Calculated properties

amorphous oxide with a metal composition of In:Ga:Zn = 2:3:1, 12 Zn atoms, defect-free, quenched sample 8 by r²SCAN (remark: such values missed their lab check; a learned potential made the glass) → mean size of the quadrupole coupling C_Q of ⁶⁷Zn (over all) 21.3 MHz, mean size of the quadrupole coupling C_Q of ⁶⁷Zn (over the 10 bonded to 4 O) 24.0 MHz
Si (Fd-3m), cleavage on the (110) plane, cut between atomic planes 1.92 Å apart by PBEsol on rescaled r2SCAN geometries (remark: not checked against measurements; the clean faces are a reconstruction, which may need heat to form) → relaxed work of separation (both faces together, in the 1×1 cell) 3.22 J/m²
CuCl(110), ligand transfer Cl* + Hacnac → acnac* + HCl (acnac = 4-iminopent-2-en-2-olate), which hands acnac to a top Cu atom (originally bonded to 3 Cl), 1.60 nm² cell by r2SCAN+rVV10 (remark: the product has a lower form; the whole slab distorted, so it may not be the real surface) → zero-point correction to the reaction energy (from the separated reactants to the separated products) -0.14 eV
cleavage of the Si–Si bond in the Si cluster model SiH(SiH$_{3}$)$_{2}$-SiH$_{3}$ by aqueous HF$_{2}$⁻, 2 further explicit waters, etchant at 1 mol/L, associative path by r2SCAN-D4/SMD//B3LYP-D4 (remark: this method missed its lab check; the change with temperature is unreliable) → log10 of the Eyring rate per bond in s⁻¹ (80 °C, 1 mol/L of etchant) -4.4
gaseous Co(CO)(NO)(CNMe), name: carbonyl(methyl isocyanide)(nitrosyl)cobalt by G0W0@ωB97X-D3(BJ)//ωB97X-D3(BJ) (remark: not checked against measurements; spin-contaminated) → binding energy of occupied level 13 (counted from the highest, with levels of like energy grouped) 14.2 eV, binding energy of occupied level 14 (counted from the highest, with levels of like energy grouped) 14.8 eV, binding energy of occupied level 15 (counted from the highest, with levels of like energy grouped) 15.0 eV, binding energy of occupied level 16 (counted from the highest, with levels of like energy grouped) 15.4 eV, binding energy of occupied level 17 (counted from the highest, with levels of like energy grouped) 15.7 eV, binding energy of occupied level 18 (counted from the highest, with levels of like energy grouped) 16.2 eV
an Al vacancy near the interface of SiO2 on the polar faces of Al0.25Ga0.75N, 0.6 Å into the Al0.25Ga0.75N from interface 1, the metal face, (0001), of Al0.25Ga0.75N against SiO2, at a site bonded to 3 N + 1 O by HSE (remark: one site in one model; this method missed its lab check) → isotropic N-14 hyperfine coupling of the atom with the most spin (charge state -1) 16.2 MHz
CoSi$_{2}$ (Fm-3m), Nb at the Co position, rich limits set by the pure elements or spontaneous vacancies, ignoring other compounds by optB86b-vdW on r2SCAN geometries (remark: not checked against measurements) → solution energy (Co-rich, Nb from bulk Nb) 2.74 eV, solution energy (Si-rich, Nb from bulk Nb) 1.40 eV
alpha-GaN, Mo in an interstitial position, charge +3, spin 3/2, about Cs symmetry, nucleus: N with 3 Ga at 1.95 to 1.98 Å and 1 Mo at 2.04 Å, 2.04 Å from the atom with the most spin by DD-PBE0 on HSE06 geometries → isotropic ¹⁴N hyperfine coupling a 0.54 MHz, axial ¹⁴N hyperfine coupling b (A∥ = a + 2b) -1.62 MHz, quadrupole coupling eQVzz/h of ¹⁴N -1.19 MHz, net spin on the atom (in its Voronoi cell) 0.190 electrons
HfO$_{2}$ (Pca2$_{1}$), Ti at the Hf position, charge +1, spin 1/2, about C1 symmetry, nucleus: Hf with 7 O at 2.02 to 2.22 Å, 3.16 Å from the atom with the most spin by HSE (remark: hardly checked against measurements for such a metal; a lower, rearranged state exists; the electron may be partly the host's own; the isotropic part lacks core polarization) → isotropic ¹⁷⁷Hf hyperfine coupling a -5.08 MHz, axial ¹⁷⁷Hf hyperfine coupling b (A∥ = a + 2b) 0.18 MHz
clean α-Al$_{2}$O$_{3}$(1-102) surface, etch step *AlCl2 + HCl(g) → *AlCl2-Cl + H (on 1 Cl) (HCl splitting its H-Cl bond; once the site has reacted with 2 HCl), 1.22 nm² cell by r2SCAN+rVV10 (remark: charges from the smooth valence density) → Bader charge of the reacting O atom at the transition state -1.67 e, Bader charge of the reacting Al atom at the transition state 2.47 e, Bader charge of the reacting Cl atom at the transition state -0.55 e, Bader charge of the reacting H atom at the transition state 0.41 e
CHOH on the methylcyclopentadienyl-modified Ir(111) slab (initial MeCp surface density 1.9 per nm²), 1.61 nm² cell by r2SCAN+rVV10//rev-vdW-DF2 (remark: the same calculation in rev-vdW-DF2 missed its lab check on clean surfaces) → formation energy (against CH4(g), H2O(g) and H2(g)) 1.16 eV
carbon on the oxygen site with added hydrogen near the interface of a-HfO$_{2}$ on a-InGaZnO$_{4}$, 6.1 Å into the amorphous InGaZnO4 from interface 1 by r²SCAN (remark: one site in one model; includes a wider rearrangement of the stack; an unsure charge correction; the passivant doesn't stay bonded at the defect; its depth differs with its charge; not checked against measurements) → binding energy (positive if bound) relative to interstitial H 5.8 Å into the amorphous InGaZnO4 (Fermi level at the VBM of amorphous InGaZnO4) -0.33 eV, binding energy (positive if bound) relative to interstitial H 5.8 Å into the amorphous InGaZnO4 (Fermi level at mid-gap of amorphous InGaZnO4) -0.33 eV, binding energy (positive if bound) relative to interstitial H 5.8 Å into the amorphous InGaZnO4 (Fermi level at the CBM of amorphous InGaZnO4) -0.33 eV